Computed values

compound	space group	case	functional	electron effective mass [m_e]
Cs2LiGaH4F2	C2/m	+2% uniaxial strain along [001], other dimensions held	GLLB-SC	0.69
ordered MgS0.5Se0.5	#123	+0.75% uniaxial strain along [110]	WC	0.31